Simulation summary

amorphous SiO2 surface bearing 1.4 free OH groups per square nanometer, etch step (*O)2SiF2 + HCl(g) → (*O)SiClF2 + *OH (HCl breaking the Si-O back bond; once the site has reacted with 1 HF), central Si with r(Si–F) = 1.58, 1.58 Å and r(Si–O) = 1.59, 1.61 Å before reaction, scissile bond 1.59 Å, A_cell = 1.45 nm² / HSE06-D3(BJ)//r2SCAN+rVV10 with a ωB97M-V cluster correction (remark: not checked against measurements; one patch of a glass that a learned potential made; one site of one small amorphous model; the surface is metastable, as it has a lower form) / E_ads of the reactant (negative if bound) -0.35 eV / relative energy of the product (separated reactants = 0) 0.22 eV